Computed values

Compound; Functional; Remark; Dimerisation energy per dimer, negative if bound [eV]
gaseous GaF2(CH3); r²SCAN+rVV10; -; -1.89
gaseous Al(OCH3)3; rev-vdW-DF2//r²SCAN+rVV10; only r2SCAN+rVV10 has a lab check's verdict; -2.58